Computed values

At the r2SCAN+rVV10 level, tetragonal Cs2PtBr5 (P4/mmm, no. 123) shows a magnetic moment of 0.00 Bohr magnetons per atom.
According to r2SCAN+rVV10, triclinic Ni2(OH)4·H2O (P1, no. 1) has a highest magnetic moment on any atom of 1.67 μB, a saturation magnetic polarisation J_s of 0.00 T and an E(lowest non-FM order) − E(FM) of -1 meV per magnetic atom.
At the HSE06 hybrid DFT level, orthorhombic CuHf2N3 (Cmc2_1, no. 36) shows a calculated band gap of 2.25 eV.
At the DFT (PBE) level, rhombohedral YNb2Mo2N5 (R-3m, no. 166) shows a magnetic moment of 0.00 Bohr magnetons per atom.
At the r2SCAN+U level, cubic TlVF3 (Pm-3m, no. 221) shows a volume per atom of 14.7 Å^3/atom.
According to r2SCAN meta-GGA, HfTi3As2 (Pmn21) (remark: the magnetic order is undecided) has a magnetic moment of 0.00 Bohr magnetons per atom.
According to DD-r2SCANH, Ca5(BO3)3F (Cm) has a calculated band gap of 8.07 eV.
According to r2SCAN+rVV10, monoclinic CaPbBr4 (C2/m, no. 12) has an energy per unit area required to peel a layer from the bulk of 10.1 meV/Å^2, a monolayer ionization potential of 7.20 eV, an areal magnetization of an isolated monolayer of 0 μB per nm², a calculated difference between the minimum direct gap and the fundamental band gap of the freestanding monolayer of 0.28 eV and a calculated bulk-to-monolayer band-gap widening of 0.31 eV.
According to r2SCAN meta-GGA, orthorhombic Ba2MgO3 (Immm, no. 71) has a density ρ of 5.44 g/cm3 and a cohesive energy E_c of 5.03 eV atom⁻¹.
According to r2SCAN+rVV10, tetragonal BiSnO2Br (P4/mmm, no. 123) has a volume per atom of 19.5 Å^3/atom.
According to r2SCAN+U+rVV10, CoVI5 (P-1) has a density ρ of 5.27 g/cm3 and an E_hull (compound itself excluded from the hull) of 12 meV per atom.
According to r2SCAN meta-GGA, orthorhombic Rb2Hg3S4 (Ibam, no. 72) has a magnetic moment of 0.00 Bohr magnetons per atom.
According to r2SCAN+rVV10, Ba2AuN (R-3m) has a calculated band gap of 0.67 eV.
At the DFT (PBE) level, rhombohedral RbNbN2 (R-3m, no. 166) shows a G-modulus of 82 GPa and a tensile modulus of 200 GPa.
At the DFT (PBE) level, tetragonal Ni8P (I4/mmm, no. 139) shows a volume per atom of 10.8 Å^3/atom.
At the r2SCAN meta-GGA level, tetragonal MnFeAl2 (I4/mmm, no. 139) shows a density ρ of 5.12 g/cm3, a cohesive energy E_c of 4.06 eV atom⁻¹ and a DOS at the Fermi level of 0.479 per eV per atom.
According to DFT (PBE), cubic YRhTe (F-43m, no. 216) has a calculated minimum vertical gap between the valence and conduction bands of 0.17 eV.
According to r2SCAN+U+rVV10, orthorhombic Li2VCl4 (Imma, no. 74) has a formation enthalpy of -1.87 eV atom⁻¹.
At the r2SCAN meta-GGA level, ThTe2Se (Pmmn) (no spin) shows a volume per atom of 34.7 Å^3/atom.
According to r2SCAN meta-GGA, monoclinic NaScTi2O6 (P2_1/m, no. 11) has a formation enthalpy of -3.26 eV atom⁻¹.
According to r2SCAN meta-GGA, rhombohedral TlLaO2 (R-3m, no. 166) has a clamped-ion permittivity ε_∞ computed with the r2SCAN functional of 5.95.
According to HSE06 hybrid DFT, orthorhombic ZnHfN2 (Pna2_1, no. 33) has a calculated band gap of 3.70 eV.
According to r2SCAN meta-GGA, monoclinic Cs3ScO3 (C2/m, no. 12) has a magnetic moment of 0.00 Bohr magnetons per atom.
According to r2SCAN+U, orthorhombic Mn3HF5 (Pmn2_1, no. 31) has a volume per atom of 12.7 Å^3/atom.
At the r2SCAN+rVV10 level, monoclinic GdBi2O4(IO3) (Cm, no. 8) shows a volume per atom of 15.6 Å^3/atom.
According to r2SCAN meta-GGA, tetragonal TiCo2Ni (P4/mmm, no. 123) has a G-modulus of 99 GPa and a tensile modulus of 253 GPa.
According to r2SCAN meta-GGA, orthorhombic Na3OsN3 (Cmc2_1, no. 36) has a formation enthalpy of -0.09 eV atom⁻¹.
At the r2SCAN+U level, monoclinic RuV3O8 (C2/m, no. 12) shows a density ρ of 5.26 g/cm3 and an E_hull (compound itself excluded from the hull) of 16 meV per atom.
According to DFT (PBE), monoclinic Li5MnO4 (C2/m, no. 12) has a density ρ of 2.57 g/cm3, an E_hull (compound itself excluded from the hull) of 12 meV per atom and a cohesive energy E_c of 4.30 eV atom⁻¹.
At the r2SCANh level, orthorhombic KNd2CuS4 (Cmcm, no. 63) shows a density ρ of 4.37 g/cm3 and an E_hull (compound itself excluded from the hull) of -12 meV per atom.
According to r2SCAN meta-GGA, rhombohedral SrNiF6 (R-3m, no. 166) has a calculated band gap of 2.10 eV.
According to r2SCAN meta-GGA, TiCrC2 (P63/mmc) has a G-modulus of 180 GPa and a tensile modulus of 447 GPa.